{"compound": "B2 ZnAu", "space_group": "Pm-3m, No. 221", "method": "LDA", "density of electronic states g(E) within roughly 0.2 eV on either side of the Fermi level [states/eV per atom]": 0.233, "mean magnitude of the group velocity on the Fermi surface [10⁵ m/s]": 14.59}
{"compound": "Mn2NiAuSb2", "space_group": "R3m, No. 160", "system": "P = 6 GPa", "method": "GGA-PBEsol", "density of electronic states g(E) within roughly 0.2 eV on either side of the Fermi level [states/eV per atom]": 0.336, "near-E_F spin polarization [%]": 4.95, "highest spin moment of any atom [μB]": 3.771}
{"compound": "Ga2PBi", "space_group": "R3m, No. 160", "system": "uniaxial [0001] strain of -1%", "method": "GGA-PBE", "density of electronic states g(E) within roughly 0.2 eV on either side of the Fermi level [states/eV per atom]": 0.161, "mean magnitude of the group velocity on the Fermi surface [10⁵ m/s]": 4.258, "strain energy per atom [meV/atom]": 0.735, "uniaxial tensile stress (negative in compression) [GPa]": -0.815}
{"compound": "CuPt-ordered InGaSb2", "system": "ε_biax = -2% in the (11-20) plane", "method": "WC", "density of electronic states g(E) within roughly 0.2 eV on either side of the Fermi level [states/eV per atom]": 0.024}
{"compound": "GaB3As4", "space_group": "R3m, No. 160", "method": "GGA-PBE", "density of electronic states g(E) within roughly 0.2 eV on either side of the Fermi level [states/eV per atom]": 0.054}
{"compound": "B2 ruthenium monoaluminide", "method": "AM05", "density of electronic states g(E) within roughly 0.2 eV on either side of the Fermi level [states/eV per atom]": 0.774, "mean magnitude of the group velocity on the Fermi surface [10⁵ m/s]": 5.698}
{"compound": "ThGeSe", "space_group": "I4/mmm", "system": "+2.4% uniaxial strain along [100], other dimensions held", "method": "WC", "remark": "doubtful", "density of electronic states g(E) within roughly 0.2 eV on either side of the Fermi level [states/eV per atom]": 0.185}
{"compound": "NbMo2", "space_group": "P-3m1", "system": "+1.2% biaxial strain in the (0001) plane", "method": "r²SCAN", "density of electronic states g(E) within roughly 0.2 eV on either side of the Fermi level [states/eV per atom]": 0.521, "direction-averaged in-plane stress σ_ip (positive for tension) [GPa]": 3.665}
{"compound": "Ru2GeSi", "space_group": "Pmn21, No. 31", "system": "under biaxial strain of +1% in the (001) plane, other dimensions fixed", "method": "GGA-PBEsol", "density of electronic states g(E) within roughly 0.2 eV on either side of the Fermi level [states/eV per atom]": 0.717, "strain energy per atom [meV/atom]": 4.007, "direction-averaged in-plane stress σ_ip (positive for tension) [GPa]": 4.724}
{"compound": "SnGe6C", "space_group": "P3m1, No. 156", "method": "GGA-PBE", "density of electronic states g(E) within roughly 0.2 eV on either side of the Fermi level [states/eV per atom]": 0.181}
{"compound": "RuCoNiGe6", "space_group": "P3m1, No. 156", "system": "cell parameters taken from RuCoNiSi6", "method": "SCAN", "density of electronic states g(E) within roughly 0.2 eV on either side of the Fermi level [states/eV per atom]": 0.325}
{"compound": "AgCu2Al3", "space_group": "Fmm2, No. 42", "system": "ε_biax = +1.6% in the (001) plane", "method": "LDA", "density of electronic states g(E) within roughly 0.2 eV on either side of the Fermi level [states/eV per atom]": 0.309}
{"compound": "WNbSi2", "space_group": "Pmc21, No. 26", "method": "GGA-PBEsol", "density of electronic states g(E) within roughly 0.2 eV on either side of the Fermi level [states/eV per atom]": 0.693}
{"compound": "YPt3B", "space_group": "Pm-3m, No. 221", "method": "SCAN", "density of electronic states g(E) within roughly 0.2 eV on either side of the Fermi level [states/eV per atom]": 0.533}
{"compound": "Hg2SbBr", "space_group": "P3m1, No. 156", "method": "SCAN", "density of electronic states g(E) within roughly 0.2 eV on either side of the Fermi level [states/eV per atom]": 0.349, "mean magnitude of the group velocity on the Fermi surface [10⁵ m/s]": 6.739}
{"compound": "rock-salt LaP", "space_group": "Fm-3m", "method": "AM05", "remark": "doubtful", "density of electronic states g(E) within roughly 0.2 eV on either side of the Fermi level [states/eV per atom]": 0.119}
{"compound": "A15 V3Ni", "method": "GGA-PBE", "density of electronic states g(E) within roughly 0.2 eV on either side of the Fermi level [states/eV per atom]": 1.363}
{"compound": "TaWO4", "space_group": "Cmmm, No. 65", "method": "PW91", "density of electronic states g(E) within roughly 0.2 eV on either side of the Fermi level [states/eV per atom]": 0.505}
{"compound": "Na3SbAs2Cl2", "space_group": "Fmm2", "method": "LDA", "density of electronic states g(E) within roughly 0.2 eV on either side of the Fermi level [states/eV per atom]": 0.361}
{"compound": "FeNi5", "space_group": "P-3m1, No. 164", "method": "GGA-PBEsol", "density of electronic states g(E) within roughly 0.2 eV on either side of the Fermi level [states/eV per atom]": 1.977, "near-E_F spin polarization [%]": -45.68, "highest spin moment of any atom [μB]": 0.684}
{"compound": "Nb2CN", "space_group": "Imm2, No. 44", "system": "under biaxial strain of +1.5% in the (001) plane, other dimensions fixed", "method": "LDA", "density of electronic states g(E) within roughly 0.2 eV on either side of the Fermi level [states/eV per atom]": 0.546, "mean magnitude of the group velocity on the Fermi surface [10⁵ m/s]": 3.249}
{"compound": "CdBe2Ge2", "space_group": "P4/nmm, No. 129", "method": "LDA", "remark": "doubtful", "density of electronic states g(E) within roughly 0.2 eV on either side of the Fermi level [states/eV per atom]": 0.173}
{"compound": "Lu2AgTl", "space_group": "Fm-3m, No. 225", "system": "P = 6 GPa", "method": "GGA-PBEsol", "density of electronic states g(E) within roughly 0.2 eV on either side of the Fermi level [states/eV per atom]": 0.755, "mean magnitude of the group velocity on the Fermi surface [10⁵ m/s]": 2.834}
{"compound": "Nb2CAs MAX phase", "system": "under biaxial strain of +2.4% in the (0001) plane, other dimensions fixed", "method": "r2SCAN+rVV10", "density of electronic states g(E) within roughly 0.2 eV on either side of the Fermi level [states/eV per atom]": 0.328}